Computed values

4H-SiC, magnesium replacing silicon adjacent to magnesium replacing silicon, 4H polytype, charge +1, spin 5/2, on the hexagonal site of Si and the quasi-cubic site of Si, about Cs symmetry, nucleus: C with 3 Si at 1.85 Å and 1 Mg at 2.11 Å, 3.24 Å from the atom with the most spin by r²SCAN on HSE06 geometries (remark: in a test radical the isotropic part was over 25% off the all-electron value) -> carbon-13 contact hyperfine coupling 11.6 MHz, ¹³C anisotropic hyperfine parameter b (A∥ = a + 2b) 6.87 MHz
hydroxylated bixbyite Y<sub>2</sub>O<sub>3</sub>(111) (3.1 bridging OH/nm²) after adsorption of 4.1 HCl/nm², removal of one surface atom as YCl3(g), in-plane supercell area: 1.94 nm2 by r²SCAN+rVV10 (remark: not checked against measurements; a rebuilt layer, which a real surface needn't reach; an upper bound) -> ΔE<sub>rem</sub> (minimum over sites found, any ligands supplied by the surface) 7.30 eV
O vacancy near the interface of amorphous SiO2 on rutile SnO2(101), 1.9 Å into the rutile SnO2 from interface 1, total charge 0, reaction: the O vacancy + H2 → 2 H on its cations by hybrid DFT (HSE06) (remark: one path at one site in one model; the H2 is bound to the site; not checked against measurements) -> forward barrier height 0.16 eV, reverse barrier 1.52 eV, energy difference between final and initial states, E<sub>f</sub> − E<sub>i</sub> -1.36 eV
Ru(0001) with 0.25 ML of O in hcp hollows, (2×2), band of the antisymmetric Ru-O stretch of O bonded to three Ru and Ti (one mode per cell) at the reacting site after the step TiCl4 → TiCl3* + Cl*, slab model with a cell area of 1.0 nm² by DFT-PBEsol (remark: the product may have lower forms) -> mean bond distance of the stretching bonds 2.138 Å
amorphous indium gallium zinc oxide with an atomic ratio of In:Ga:Zn = 3:1:1, O atom (bonded to 3 In and 1 Zn; 2.76 Å from the defect) at an O vacancy holding one H (charge +1; as H on metal; the missing O was bonded to 2 In, 1 Ga and 1 Zn; nearest metals Ga at 1.7 Å, In at 2.2 Å, In at 2.3 Å, Zn at 2.7 Å and Ga at 3.2 Å) by HSE06 on r²SCAN geometries (remark: such values missed their lab check; a learned potential made the glass; includes a lasting rearrangement of the glass) -> ¹⁷O C_Q -2.67 MHz
GaN (No. 186), Na replacing Ga at an edge-type threading dislocation with an a-type Burgers vector, Burgers vector 1/3⟨11-20⟩, line along [0001], glide plane (1-100), core structure: 8 ring, one defect per 10.4 Å of line by HSE06 on r²SCAN geometries (remark: not checked against measurements) -> ground-state charge of the core-segregated defect with E<sub>F</sub> at the middle of the band gap -1 e, equilibrium charge state q in the bulk for E<sub>F</sub> = E<sub>VBM</sub> + E<sub>g</sub>/2 -2 e, Fermi level above the bulk VBM at which the defect at the core changes between charge states 0 and -1 1.20 eV, Fermi level above the bulk VBM at which the defect at the core changes between charge states -1 and -2 1.99 eV, Fermi level above the bulk VBM at which the defect in the bulk changes between charge states +1 and 0 0.51 eV, Fermi level above the bulk VBM at which the defect in the bulk changes between charge states 0 and -1 0.97 eV
diamond-cubic Ge (Fd-3m), C on Ge's site next to Ga on Ge's site, at the measured lattice, charge -1, C3v symmetry, local vibrational mode: the highest of 2, 2-fold degenerate by DFT (r2SCAN) -> harmonic isotopic shift Δν relative to ¹²C on ¹³C labeling of the defect's C atom -19.2 cm^-1
monolayer MoS2, with one top S in 16 missing, reaction TiCl4 → TiCl3* + Cl* (dissociative adsorption), 1.40 nm² simulation cell by rev-vdW-DF2//r²SCAN+rVV10 (remark: not checked against measurements) -> adsorption energy before reaction (negative if bound) -0.45 eV, E<sub>rxn</sub> at the most stable site found (product vs. separated reactants) 0.35 eV